Simulation summary

Q: What does r2SCAN meta-GGA give for CaNi2Al5 (Immm)?
A: The reflectance (450 nm) is 52 %, the reflectance (550 nm) is 53 %, the reflectance (633 nm) is 51 % and the reflectance (650 nm) is 51 %.

Task: estimate the r2SCAN meta-GGA result for In2 Ir3 Nb1 (P4/mmm, No. 123).
Answer: plasma frequency 5.79 eV, rms Fermi velocity 6.45 ×10⁵ m/s, resistivity times mean free path 10.2 ×10⁻¹⁶ Ω m², lowest plasma frequency 5.65 eV, highest plasma frequency 6.06 eV and resistivity times mean free path along best axis 9.83 ×10⁻¹⁶ Ω m²

Q: What does r2SCAN meta-GGA give for Ge7 P12 Sr1 (R3̄, No. 148)?
A: The hole mass (in the ab plane) is 0.62 m_e and the hole mass (along c) is 0.59 m_e.

Task: estimate the r2SCAN meta-GGA result for Co1 Rh1 Sc2 (Fm3̄m, No. 225).
Answer: states at the Fermi level per eV per atom of its element (Sc 3d) 0.21, states at the Fermi level per eV per atom of its element (Co 3d) 0.11 and states at the Fermi level per eV per atom of its element (Rh 4d) 0.15

Q: What does r2SCAN+U give for Mg1 Mo2 O10 P2 (P1, No. 1)?
A: The formation energy is -2.35 eV/atom.

Task: estimate the r2SCAN meta-GGA result for AgAlS2 (R3m).
Answer: formation energy -0.82 eV/atom

Q: What does r2SCAN+rVV10 shifted to the HSE06 gap give for C8H8Cl2N4Zn (Ccce)?
A: The refractive index at long wavelengths is 1.75, the electronic permittivity is 3.07, the refractive index at 589 nm is 1.79, the birefringence at long wavelengths is 0.018, the birefringence at 589 nm is 0.014 and the Abbe number is 24.

Q: What does r2SCAN meta-GGA give for Ca3EuPt2Si6 (P6/mmm)?
A: The mean Bader charge (Ca) is 1.44 e, the mean Bader charge (Eu) is 1.32 e, the mean Bader charge (Pt) is -1.80 e and the mean Bader charge (Si) is -0.34 e.

Q: What does r2SCAN meta-GGA give for CaYIn2 (P4/mmm)?
A: The resistivity times mean free path along worst axis is 20.2 ×10⁻¹⁶ Ω m².

Task: estimate the r2SCAN+rVV10 result for Hg4MnTe5 (I-4).
Answer: electrons per atom (filled shells, Te 5p) 4.9 and band centre from the valence band top (filled shells, Te 5p) -2.36 eV

Q: What does r2SCAN meta-GGA give for Au1 Cs3 Ge4 (Pmmn, No. 59)?
A: The hole mass (along c) is 0.20 m_e and the hole mass (along a) is 1.4 m_e.

Q: What does r2SCAN meta-GGA give for Hf2 Mn1 Pd9 (P4/mmm, No. 123)?
A: The mean Bader charge (Hf) is 1.85 e, the mean Bader charge (Mn) is 0.93 e and the mean Bader charge (Pd) is -0.51 e.

Q: What does r2SCAN+rVV10 give for Ca1 La1 Se4 Sr2 (P2/m, No. 10)?
A: The field gradient Vzz (Ca) is -0.19 ×10²¹ V/m², the field gradient's asymmetry (Ca) is 0.93, the quadrupole coupling size (Ca) is 0.191 MHz, the highest NQR line (Ca) is 0.037 MHz, the field gradient Vzz (La) is 1.14 ×10²¹ V/m² and the field gradient's asymmetry (La) is 0.68.

Task: estimate the r2SCAN meta-GGA result for Ba3 Ir1 O6 Zn1 (C2/c, No. 15).
Answer: mean field temperature 22 K and Curie Weiss temperature 22 K

Q: What does r2SCAN meta-GGA give for Nb (P-1)?
A: The resistivity times mean free path along worst axis is 19.4 ×10⁻¹⁶ Ω m².

Task: estimate the r2SCAN+rVV10 result for Rb2MgTiS4 (I-4).
Answer: mean Bader charge (Rb) 0.83 e, mean Bader charge (Mg) 1.67 e, mean Bader charge (Ti) 1.83 e and mean Bader charge (S) -1.29 e

Task: estimate the r2SCAN meta-GGA result for Ga1 S8 Zr4 (F4̄3m, No. 216).
Answer: calculated band gap 0.00 eV

Task: estimate the r2SCAN meta-GGA result for Cu1 F11 Na1 Zr2 (P1̄, No. 2).
Answer: electron density of states mass 14 m_e, effective density of conduction states at 300 K 1.3e+21 per cm³, distance to the next conduction band of its spin 2.98 eV, distance to the conduction bottom of the other spin 3.05 eV, hole mass 26 m_e and hole density of states mass 16 m_e

Task: estimate the r2SCAN+U result for Cu1 Mn1 O6 Pt1 (C2/c, No. 15).
Answer: calculated whole band gap of the insulating spin 2.54 eV

Task: estimate the r2SCAN meta-GGA result for Ge1 Mn2 S4 (Fd3̄m, No. 227).
Answer: states at the Fermi level per eV per atom of its element (Mn 3d) 0.068, states at the Fermi level per eV per atom of its element (Ge 4s) 0.020, states at the Fermi level per eV per atom of its element (Ge 4p) 0.005 and states at the Fermi level per eV per atom of its element (S 3p) 0.062

Task: estimate the r2SCAN meta-GGA result for Cu3Si (P63/mmc).
Answer: mean interband ε2 from 800 to 2500 nm 9.3

Q: What does r2SCAN+rVV10 give for Au1 Cu1 P2 Rb4 (C2/m, No. 12)?
A: The field gradient Vzz (Rb) is -3.49 ×10²¹ V/m², the field gradient's asymmetry (Rb) is 0.49, the quadrupole coupling size (Rb) is 11.3 MHz, the highest NQR line (Rb) is 5.85 MHz, the field gradient Vzz (Cu) is -9.84 ×10²¹ V/m² and the field gradient's asymmetry (Cu) is 0.01.

Q: What does r2SCAN meta-GGA give for CsCm(SeO4)2 (P-3)?
A: The electron density of states mass is 0.65 m_e, the effective density of conduction states at 300 K is 1.3e+19 per cm³, the distance to the next conduction band of its spin is 0.35 eV, the hole mass is 18 m_e, the hole density of states mass is 18 m_e and the effective density of valence states at 300 K is 1.8e+21 per cm³.

Q: What does r2SCAN meta-GGA give for Ag2 O12 Te4 W1 (C2/c, No. 15)?
A: The nearest neighbours (W–O) is 1.76 Å, the nearest neighbours (Te–O) is 1.85 Å and the nearest neighbours (Ag–O) is 2.40 Å.

Task: estimate the r2SCAN meta-GGA result for Ca2 Pt5 Si2 (P4/mmm, No. 123).
Answer: nearest neighbours (Pt–Si) 2.37 Å and nearest neighbours (Ca–Pt) 2.92 Å

Q: What does HSE06 hybrid DFT give for Au1 S3 Tl1 U1 (Cmcm, No. 63)?
A: The calculated least direct gap is 1.68 eV.

Q: What does r2SCAN meta-GGA give for La5CrPb3 (P-62m)?
A: The calculated band gap with spin-orbit coupling is 0.00 eV.

Q: What does r2SCAN meta-GGA give for Cu1 Pt1 Ti1 Zn1 (F4̄3m, No. 216)?
A: The elastic constant (C11) is 189 GPa, the elastic constant (C12) is 168 GPa and the elastic constant (C44) is 83.7 GPa.

Q: What does r2SCAN meta-GGA give for Ba1 F6 Ge1 (R3̄m, No. 166)?
A: The electron density of states mass is 0.59 m_e, the effective density of conduction states at 300 K is 1.1e+19 per cm³, the distance to the next conduction band is 1.62 eV, the hole mass is 4.8 m_e, the hole density of states mass is 8.2 m_e and the effective density of valence states at 300 K is 5.9e+20 per cm³.

Task: estimate the r2SCAN meta-GGA result for Ca2 N5 Nb1 W1 (Cmc2₁, No. 36).
Answer: electron density of states mass 3.0 m_e, effective density of conduction states at 300 K 1.3e+20 per cm³, distance to the next conduction band 0.00 eV, hole mass 1.8 m_e, hole density of states mass 3.3 m_e and effective density of valence states at 300 K 1.5e+20 per cm³

Q: What does r2SCAN+U give for Cl3 Li1 V1 (C2/m, No. 12)?
A: The mean Bader basin volume (Li) is 3.7 Å³, the mean Bader basin volume (V) is 11.5 Å³ and the mean Bader basin volume (Cl) is 30.3 Å³.

Task: estimate the r2SCAN meta-GGA result for Al6 Nb1 Ta1 (P4/mmm, No. 123).
Answer: resistivity times mean free path along worst axis 77.2 ×10⁻¹⁶ Ω m²